First-principles data

Calculations on Zr2Ir3Si5 in Ibam, No. 72 with DFT (r2SCAN) yield a permittivity at 633 nm (ε1) of 12 and a permittivity at 633 nm (ε2) of 19.

Calculations on LaIrGe3 in I4mm, No. 107 with DFT (r2SCAN) yield a permittivity at 633 nm (ε1) of 2.7 and a permittivity at 633 nm (ε2) of 23.

With DFT (r2SCAN), we obtain for ZrTiC in C2/m, No. 12 a permittivity at 633 nm (ε1) of 0.06 and a permittivity at 633 nm (ε2) of 13.

With DFT (r2SCAN), we obtain for BaPd6Sb4 in P-6m2, No. 187 a permittivity at 633 nm (ε1) of -5.3 and a permittivity at 633 nm (ε2) of 11.

With DFT (r2SCAN), we obtain for Sc4GaC2Bi in P-6m2, No. 187 a permittivity at 633 nm (ε1) of 0.28 and a permittivity at 633 nm (ε2) of 15.

With DFT (r2SCAN), we obtain for Li6Au5Cd in Immm, No. 71 a permittivity at 633 nm (ε1) of -23 and a permittivity at 633 nm (ε2) of 18.

Calculations on Zr3Pd2PtIn3 in P-62m, No. 189 with DFT (r2SCAN) yield a permittivity at 633 nm (ε1) of 2.1 and a permittivity at 633 nm (ε2) of 29.

With DFT (r2SCAN), we obtain for Rh2CuIn in Fm-3m a permittivity at 633 nm (ε1) of -2.1 and a permittivity at 633 nm (ε2) of 19.